Simulation summary

- Cs8CoAu8I16Br7 in P1, #1: r2SCAN+rVV10 bulk modulus 14 GPa